First-principles data

[r²SCAN] DyAgSn in P63mc, (10-10) face, 4.1 Å thick film: spin polarization near the Fermi level = -72.04 %, largest single-site spin moment (m_max) = 4.598 μ_B
[r²SCAN] Ta6WCo5 in Immm (remark: not the ground state): calculated band-gap energy = 0.00 eV
[PBEsol] ordered MgS0.2Se0.8 in Immm, (0 1 0) face, 5.4 Å thick film: electron affinity = 3.09 eV
[HSE06] Ba2ScAuO6 in Fm-3m, S at the O position (S_O), site fraction 1/24: calculated largest energy gap near the Fermi level = 2.081 eV, calculated HOMO-LUMO gap = 2.081 eV
[HSE06] β-WB in Cmcm, (100) surface, 9.5 Å film: vacuum work function = 4.76 eV
[HISS] UNi3Pt2 in Imm2 (remark: doubtful: it includes the strain energy of another functional's geometry): ΔE_mix vs. F-43m UPt5 and F-43m UNi5 = -16.44 meV per atom
[r²SCAN] Ir2Ni in Pnma, (0 0 1) face, 11.8 Å thick film: vacuum work function = 5.10 eV
[r2SCAN+rVV10] Ag4TaNb3O12 in Im-3m: conduction-band effective mass = 0.42 m_0
[r²SCAN] Ir3Rh, (0001) film, about 11 Å thick: vacuum work function = 5.55 eV
[EV93] CsRb2MgBr5 in Immm, (1 0 0) face, 7.9 Å thick film: calculated direct band gap = 2.763 eV
[vdW-DF-cx] Pd6CuZn2 in Fmmm: mean density of states in a window of roughly ±0.2 eV centred on E_F = 0.487 states/eV per atom
[r2SCAN+rVV10] CaLa2O4 in Fd-3m, F substituting for O, 1 in 16: total spin magnetic moment of the cell = 1 μ_B, largest single-site spin moment (m_max) = 0.089 μ_B
[PBEsol] NdTe, (001)-oriented slab, ~10 Å thick, outermost Nd replaced by La: vacuum work function = 2.74 eV
[LDA] titanite-type CaGe2O5 in C2/c, Mg at the Ge position (Mg_Ge) (4-fold site), with 25% magnesium: total spin magnetic moment of the cell = 2 μ_B, largest single-site spin moment (m_max) = 0.603 μ_B
[vdW-DF3-opt1] SnTe2 in P63mc: mean density of states in a window of roughly ±0.4 eV centred on E_F = 0.552 states/eV per atom
[HSE06] Ta2MoPd in P4/mmm, (110) surface, 6.9 Å film: calculated band-gap energy = 0.00 eV
[LDA] Ca2Ir2InSn3 in Cm, (0 1 0) face, 4.3 Å thick film: mean density of states in a window of roughly ±0.2 eV centred on E_F = 0.586 states/eV per atom
[PET-OMAD-S (machine-learned potential)] LuZn2 in Imma, (1 1 0) face, 3.7 Å thick film: surface energy per unit area = 1.41 J/m2
[r²SCAN] HfTiNi2 in R-3m, (11-20) surface, 6.2 Å film: surface energy per unit area = 2.13 J/m2
[PET-OMat-S (machine-learned potential)] ZrCu2Ga in P63/mmc, (10-10) face, 10.8 Å thick film: surface energy per unit area = 1.87 J/m2
[HSE06] Zr4SiC2 in Cmcm, Cl at the C position (Cl_C), site fraction 1/8 (remark: doubtful: it includes the strain energy of another functional's geometry): energy of substitution = 0.32 eV
[HSE06] K2Pb2Ge2O7 in P-3, (10-10) surface, 10.0 Å film: avg. NN distance r_NN = 1.951 Å, slab thickness between the outermost nuclei = 8.196 Å, shortest nearest-neighbor distance = 1.686 Å
[PBEsol] Fe2PtPdNi2 in P4/mmm, (1 0 1) face, 7.7 Å thick film: surface energy per unit area = 2.31 J/m2
[HSE06] ordered Ga2Se1.5Te1.5 in Cm, neutral Se monovacancy (V_Se) (site 2 of 3), supercell size: 30 atoms, reference: pure elements (remark: doubtful: it includes the strain energy of another functional's geometry): formation enthalpy = 2.32 eV
[AM05] Ba2AuO2F in R-3m: calculated band-gap energy = 2.43 eV
[r²SCAN] SmSF in P4/nmm: E_form = -3.12 eV/atom
[r2SCAN-L] Cd3Hg4STe6 in Cm, Li substituting for Hg (site 4 of 4), 12.5% Li: calculated largest energy gap near the Fermi level = 0.366 eV, calculated HOMO-LUMO gap = 0.000 eV
[HISS] InGa5N5Sb in P3m1, neutral F in an interstitial position (F_i), supercell size: 36 atoms: mean density of states in a window of roughly ±0.4 eV centred on E_F = 0.072 states/eV per atom
[HSE06] Na2LiIrCl6 in R3, neutral H interstitial, 40-atom cell, from the pure elements (remark: doubtful: it includes the strain energy of another functional's geometry): formation enthalpy = 1.38 eV
[DD-r2SCANH] BaTeI in C2/m, neutral Ba monovacancy (V_Ba), supercell size: 30 atoms: calculated largest energy gap near the Fermi level = 2.658 eV, calculated HOMO-LUMO gap = 2.658 eV
[r²SCAN] Mg3La3AuIn2 in P-62m, (10-10) face, 19.9 Å thick film: avg. NN distance r_NN = 3.043 Å, slab thickness between the outermost nuclei = 18.78 Å, shortest nearest-neighbor distance = 2.931 Å
[HSE06] CaPd4Ge2 in P42/mnm: calculated band-gap energy = 0.00 eV